## polar orthorhombic (Pca21) Hf0.5Zr0.5O2 with Ca on 6.25% of the cation sites and compensating vacancies on 3.12% of the O sites, stress-free, one quasi-random Hf15Zr15Ca2O62 cell
r2SCAN results
remark: not checked against measurements
mean optical dielectric constant: 4.73

## InGaZnO4 (amorphous, low density, 5.24 g/cm³), O atom (bonded to 4 In; 3.36 Å from the defect) at interstitial H (charge -1; as a hydroxyl; nearest metals Ga at 2.5 Å, In at 2.6 Å, In at 2.9 Å, Ga at 2.9 Å and In at 3.0 Å)
r2SCAN results
remark: not checked against measurements; a learned potential made the glass; metals trap two of the electrons, and in HSE06 such forms are almost never as stable as charge +1; includes a lasting rearrangement of the glass; without the cell's charged background, about 0.2 eV higher per unit of positive charge; with the core hole its sign may differ
ΔEB(O 1s, initial state) with respect to the pristine-film O average: 0.00 eV
initial-state O 1s core-level binding energy shift relative to the same atom in the defect-free structure: 0.00 eV

## gaseous AlH2(iPr)⁺, doublet, cation of: dihydrido(isopropyl)aluminium
ωB97X-D3(BJ) results
zero-point energy correction: 2.844 eV

## reaction Ru(tmm)(CO)3* → Ru(CO)3* + tmm* on Ru(0001) precovered with 3.8 NH per nm², 1.59 nm² cell, tmm: trimethylenemethane
r²SCAN+rVV10//rev-vdW-DF2 results
remark: the same calculation in rev-vdW-DF2 missed its lab check on clean surfaces' barriers; the barrier may be too high, as the path starts above the reactants' lowest state; DFT didn't follow the whole path; the clean surface's value is doubtful
TS energy shift, covered minus clean surface, gas-referenced: 1.14 eV

## C15 LaAl2
PBEsol + Boltzmann transport results
remark: the same calculation in r2SCAN missed its lab check; the mean free path is too short for Boltzmann transport to be reliable
intrinsic (phonon-limited) resistivity ρ at 295 K: 49.9 μΩ·cm
intrinsic (phonon-limited) resistivity ρ at 373 K: 63.5 μΩ·cm
intrinsic (phonon-limited) resistivity ρ at 673 K: 109 μΩ·cm

## Sn adatom on a freestanding SnO monolayer
r²SCAN+rVV10 with spin–orbit coupling results
remark: such values missed their lab check
double donor level (2+/+) above Ev: -0.20 eV
double donor level (2+/+) below Ec: 3.60 eV
position of the +2/+1 defect transition level relative to E_vac: -6.06 eV
donor level (+/0) above Ev: 1.51 eV
donor level (+/0) below Ec: 1.89 eV
position of the +1/0 defect transition level relative to E_vac: -4.35 eV

## Ti (P63/mmc, No. 194), H interstitial defect, most stable site, H taken from H2 gas
RPBE on rescaled r²SCAN geometries results
solution energy E_sol excluding zero-point energy: -0.29 eV
impurity solution energy after r2SCAN zero-point correction: -0.25 eV

## amorphous oxide of Ga and Zn in the atomic ratio 1:2, Ga atom (bonded to 4 O at 1.81 to 1.94 Å), defect-free, quenched sample 1
LAK on r²SCAN geometries results
remark: such values missed their lab check; a learned potential made the glass
⁷¹Ga quadrupole coupling constant (C_Q): -19.3 MHz

## cubic GaAs, complex formed by substitutional O on the As site and substitutional Cu on the Ga site, in its lowest form at each charge
r2SCAN results
relaxation volume of the defect with charge 0: -20.2 Å³
min. slope of formation energy vs. (001) biaxial tensile strain across orientational variants of the defect, charge 0: 71 meV/%
maximum dE_f/dε over defect orientations for biaxial tensile strain in the (001) plane, charge state 0: 121 meV/%
minimum ∂E_form/∂ε over orientations, uniaxial tension along [110] with lateral relaxation, charge state 0: 11 meV/%
dE_f/dε for uniaxial stress ∥ [110] (ε > 0 in tension, q = 0, max. over orientations): 108 meV/%

## diamond-structure Si (Fd-3m) in which Al replaces 1.56% of the atoms (N_Al = 7.7×10²⁰ cm⁻³), periodic array of neutral dopants, at the undoped r2SCAN lattice, no spin-orbit coupling
LAK on r²SCAN geometries results
remark: the same calculation in HSE06 missed its lab check
hole effective mass from the plasma frequency: 0.391 m₀
bare plasma energy: 1.65 eV

## Mo (Im-3m, No. 229), substitutional Y on the Mo site at the maximum of the generalized stacking fault energy (GSFE) curve for 1/2[1-11] slip on the (110) plane
RPBE on r²SCAN geometries results
remark: not checked against measurements
E_seg at the site nearest the fault plane, negative for binding: -0.662 eV

## clean Si(001)-2×1, band of the Ge-H stretch of GeH bonded to three Si (one mode per cell) at the reacting site after the step AsH3(g) → AsH2* + H* (at the two atoms of one dimer (bare Si and bare Ge)), 2.4 nm² cell
r²SCAN+rVV10 results
remark: not checked against measurements; this method's intensities are noisy on Si and Ge, and weak ones by twofold or more; the product may have lower forms
IR band intensity per simulation cell (electric field along the surface normal): 20 km/mol

## CH3OH adsorbed on Ir(211) precovered with 1.6 hfac per nm², 1.82 nm² cell, hfac: hexafluoroacetylacetonate
rev-vdW-DF2 results
remark: this method missed its lab check on clean surfaces
adsorption energy (negative values indicate binding): -1.35 eV

## NiSi (Pnma, No. 62), substrate-free layer, 0.77 nm thick, parallel to the (100) plane, 12 atomic layers, both faces Si-terminated and cut 0.87 Å above the next Ni layer, with 5.4 O atoms/nm² adsorbed in an ordered layer on the top face, 300 K, current along [001]
PBEsol on rescaled r²SCAN geometries results
remark: not checked against measurements
ballistic Landauer conductance per width: 3.40 G₀/nm
G_ballistic/A: 0.344 ×10¹⁵ S/m²
ballistic conductance per unit area relative to bulk: 0.673
fraction of bulk conductivity at the same constant scattering time: 0.320
ballistic conductance normalized to the clean-film value in the same crystallographic direction: 0.822

## α-quartz SiO2(0001) with 9.7 geminal silanols per nm², etch step (*O)2Si(OH)2 + HI(g) → (*O)2SiI(OH) + H2O(g) (HI replacing OH), 1.44 nm² cell
rev-vdW-DF2//r²SCAN+rVV10 results
remark: r2SCAN+rVV10 missed its lab check on barriers; a higher saddle may lie on the way; the saddle covers only a later part of the step
intrinsic activation energy (relative to the adsorbed reactant): 1.17 eV
relative energy of the transition state, with the separated reactants as zero: 0.97 eV
highest overall barrier between any state and a later state, with the desorption step counted: 1.17 eV

## Ta(CO)4* → Ta(CO)3* + CO* on Al-terminated Al3Ta(110)
harmonic transition-state theory on RPBE//rev-vdW-DF2 results
log10 of the rate constant of the forward reaction in s⁻¹ at 200 °C: 9.1
log10 of the rate constant of the forward reaction in s⁻¹ at 300 °C: 9.8
log10 of the rate constant of the forward reaction in s⁻¹ at 400 °C: 10.4
lg(k_rev/s⁻¹) at 300 °C, site-normalised, unit coverages: 8.4

## Nb (Im-3m, No. 229), Ru impurity
PBEsol on r²SCAN geometries results
remark: the same calculation in r2SCAN missed its lab check on differences between solutes
Q_vac (equilibrium, from the most stable site): 4.39 eV

## hydroxylated hexagonal La2O3(0001), with 10.0 OH per nm², reaction OH* + EtSH → SEt* + H2O (surface group's replacement), 1.20 nm² cell
r²SCAN+rVV10 results
remark: not checked against measurements
reactant adsorption energy (negative if bound): -0.56 eV

## the reaction CCHCHC(O)CHC* → CCHCHCCHC* + O* on Rh(111)
r²SCAN+rVV10//rev-vdW-DF2 results
remark: the same calculation in rev-vdW-DF2 missed its lab check; the slab's lower magnetic state isn't used
reaction barrier measured from the adsorbed reactant: 1.07 eV

## tetragonal (P42/nmc) HfO2 with uncompensated vacancies on 1.56% of the O sites, stress-free, Hf32O63 cell
LDA results
remark: the same calculation in r2SCAN+rVV10 missed its lab check; functionals disagree widely
average clamped static dielectric constant: 59.7
minimum principal static dielectric constant (clamped, constant strain): 18.2
intermediate principal low-frequency dielectric constant at constant strain, ionic plus electronic: 74.5
largest eigenvalue of the static dielectric tensor at fixed strain: 86.4

## MoCl adsorbed on the O-precovered (12.1 nm⁻²), Si-terminated (112) surface of tetragonal MoSi2, 1.24 nm² cell
RPBE//rev-vdW-DF2 results
remark: the same calculation in rev-vdW-DF2 missed its lab check on clean surfaces; the surface itself rearranges; the layer rearranges into a higher form than its reference, and a lower one may exist; an adsorbed atom has sunk below the surface; the layer has a lower arrangement that the search missed; may include a further rebuilding of the surface
formation energy with Mo(s), HCl(g) and H2(g) as reference states: 0.97 eV
weakening of adsorption relative to the clean surface (positive if weaker): 2.36 eV

## Si–N bond cleavage by H3PO4 at Si(NH2)2-NH in the Si(NH2)2NH(SiH2NH) ring (silicon nitride cluster model) in aqueous solution, 3 further explicit waters, etchant at 1 mol/L, associative path
r²SCAN-D4/SMD//B3LYP-D4 results
remark: this method missed its lab check
Gibbs free energy of the reactant complex relative to the separated reactants at 25 °C: -10.7 kJ mol⁻¹
ΔG_TS1 relative to the sum of the isolated reactants (Si–O bond making, T = 25 °C): 4.4 kJ mol⁻¹
relative Gibbs energy of intermediate 1 (adduct, 25 °C, separated reactants = 0): -48.0 kJ mol⁻¹
Gibbs free energy change from the separated reactants to the second intermediate, an adduct, at 25 °C: -99.0 kJ mol⁻¹
Gibbs free energy of TS3 (Si-N bond cleavage) relative to the separated reactants at 25 °C: -94.0 kJ mol⁻¹
relative Gibbs energy of the post-reaction complex (25 °C, separated reactants as zero): -173.2 kJ mol⁻¹

## zincblende AlP, Cr interstitial defect
r²SCAN with HSE06 band edges results
remark: a lower state may be missing; less sure for a partly filled d or f shell; a charge may not be stable
double donor level (2+/+) above Ev: 0.27 eV
double donor level (2+/+) below Ec: 2.01 eV

## gas-phase ion-pair formation e⁻ + WCl5(OMe2) → WCl5⁻ + Me2O⁺ + e⁻
PBE0-D3(BJ)//ωB97X-D3(BJ) results
remark: not checked against measurements
thermodynamic threshold (T = 0 K): 7.05 eV

## the reaction N2H4* + Cl* → NH2NH* + HCl* on Ni(111)
harmonic transition-state theory on optB88-vdW//rev-vdW-DF2 results
remark: the same calculation in rev-vdW-DF2 missed its lab check on barriers; probably too high; only an estimate, as no saddle converged
common logarithm of the rate constant of the forward reaction in s⁻¹ per site, at 200 °C and unit coverages: 1.3
common logarithm of the rate constant of the forward reaction in s⁻¹ per site, at 300 °C and unit coverages: 3.6
common logarithm of the rate constant of the forward reaction in s⁻¹ per site, at 400 °C and unit coverages: 5.2
lg(k_rev/s⁻¹) at 300 °C, site-normalised, unit coverages: 10.9

## ZnEt2 adsorbed on hydroxylated monoclinic ZrO2(-111), with 4.5 bridging OH per nm², coverage 0.75 per nm², intact
r²SCAN+rVV10 results
remark: a bond of the surface opens
surface preparation energy (distortion to the adsorption geometry): 0.56 eV
distortion energy of the adsorbate, E_dist,ads: 0.78 eV
adsorbate-surface interaction energy relative to the deformed fragments: -2.88 eV
ΔEc,nl on adsorption (nonlocal dispersion term): -0.51 eV

## B adatom on the mixed Al/Ni-terminated NiAl(110) surface, 1.4 B atoms/nm², most stable site
RPBE on rescaled rev-vdW-DF2 geometries results
remark: the same calculation in rev-vdW-DF2 missed its lab check on pure metals
boron adsorption energy ΔE_ads referenced to BH3(g) − 3/2 H2(g) (negative values are exothermic): -0.13 eV

## isolated neutral Zn–Ga atom pair, lowest electronic state found, relative to the separate atoms
scalar-relativistic ωB97M-V results
remark: not checked against measurements
potential energy of interaction with the atoms 1.2 Å apart: 39.85 eV
potential energy of interaction with the atoms 1.3 Å apart: 25.86 eV
potential energy of interaction with the atoms 1.4 Å apart: 17.11 eV
potential energy of interaction with the atoms 1.5 Å apart: 11.27 eV
potential energy of interaction with the atoms 1.6 Å apart: 7.423 eV
potential energy of interaction with the atoms 1.8 Å apart: 3.127 eV

## missing O atom with F added, near the boundary of amorphous HfO2 on amorphous In3GaZn2O8, 5.1 Å into the amorphous HfO2 from interface 1
r2SCAN results
remark: one site in one model; the defect moves or rebonds away from this site; a lower structure may be missing; not checked against measurements
binding energy with respect to atomic F (positive = exothermic binding) at EF = EV of amorphous In3GaZn2O8: 4.29 eV
energy gain on capture of a free F atom (positive if bound), Fermi level at the centre of the a-In3GaZn2O8 gap: 4.88 eV
dissociation energy for release of a free F atom, EF = E_CBM of a-In3GaZn2O8: 5.48 eV

## elementary step CH3N(CH2)NH2* + * → CH3N(CH)NH2* + H* on Co(0001)
harmonic transition-state theory on optB88-vdW//rev-vdW-DF2 results
remark: the same calculation in rev-vdW-DF2 missed its lab check on barriers
log10 of the rate constant of the forward reaction in s⁻¹ at 200 °C: 8.2
log10 of the rate constant of the forward reaction in s⁻¹ at 300 °C: 9.1
log10 of the rate constant of the forward reaction in s⁻¹ at 400 °C: 9.7
lg(k_rev/s⁻¹) at 300 °C, site-normalised, unit coverages: 7.6

## the reaction SiCl2CH2CHCH2* → CH2CHCH2* + SiCl2* on Si-terminated NiSi2(111)
RPBE//rev-vdW-DF2 results
reaction barrier measured from the adsorbed reactant: 1.24 eV

## monoclinic HfO2 (P21/c) alloyed with C at 3.12% of the metal sites, stress-free, one quasi-random Hf31CO64 cell
r²SCAN+rVV10 results
effective coordination number of carbon: 3.0
average bond distance of C to its bonded neighbors: 1.284 Å
effective coordination number of hafnium: 6.7
average bond distance of Hf to its bonded neighbors: 2.124 Å
effective coordination number of oxygen: 3.3
average bond distance of O to its bonded neighbors: 2.083 Å